crystal	space group	system	functional	remark	S at carrier concentration 1e+18 cm⁻³ and T = 900 K [μV K⁻¹]	S at carrier concentration 1e+19 cm⁻³ and T = 900 K [μV K⁻¹]	S at carrier concentration 1e+20 cm⁻³ and T = 900 K [μV K⁻¹]	S at carrier concentration 1e+21 cm⁻³ and T = 900 K [μV K⁻¹]
C3H3KO3	P2_1/c	holes in the valence band	r2SCAN+SOC	The holes are so heavy that they may hop rather than move in bands, which the calculation assumes	822	623	424	223